Computed values

hybrid DFT (HSE06) run on tetragonal Ba3In2O6 (space group I4/mmm) finished: heat of formation = -2.20 eV per atom
r2SCANh run on triclinic AgMg31Ti7NbN32 (space group P1) finished: crystal density = 3.36 g cm⁻³
vdW-DF-cx run on orthorhombic Bi2SeS3 (space group Cmc21) finished: atomic volume = 24.5 Å³/atom
r2SCAN, against HSE06's band edges run on monoclinic Cu2BeSiTe4 (space group Pc), point defect H_i finished: donor ionisation energy (EC − ED) = 0.97 eV, deepest defect level measured from the nearest band edge = 0.35 eV, acceptor level position above Ev = 0.35 eV, ΔE_form(H_i, q = +1) at the VBM = 1.46 eV
DFT (PBEsol) run on Ca2Y3Ge3 (space group P63/mcm) finished: average formation energy E_f for a vacancy set = 1.99 eV
DFT (r2SCAN) run on cubic Mo3Zn (space group Pm-3n), (210) slab finished: electron work function = 4.44 eV
DFT (PBEsol) run on Sr2YS3 (space group I4/mmm) finished: G = 42 GPa, modulus of elasticity = 105 GPa
DFT (r2SCAN) run on orthorhombic HfZnSi (space group Pnma), (102) slab finished: electron work function = 4.55 eV